Simulation summary

Compound  Case  Functional  SiCl restoring force (t = 12.48 fs) [eV/Å]  SiCl restoring force (t = 24.47 fs) [eV/Å]  SiCl restoring force (t = 38.27 fs) [eV/Å]  SiCl restoring force (t = 59.07 fs) [eV/Å]  SiCl restoring force (t = 79.01 fs) [eV/Å]  SiCl restoring force (t = 101.24 fs) [eV/Å]
Si₀.₅Ge₀.₅(100)-(2×1) with one H per dimer atom and 6.5 Cl per nm² substituted for H  recoil ejection of SiCl from the surface, COM kick to SiCl along the outward normal, E_recoil = 7.543 eV, 3 Si-Ge bonds to slab, group's Si at depth 2.03 Å from topmost atom, A_cell = 1.22 nm², T = 0 K, one run  r2SCAN molecular dynamics  3.44  4.25  2.31  0.93  0.74  0.68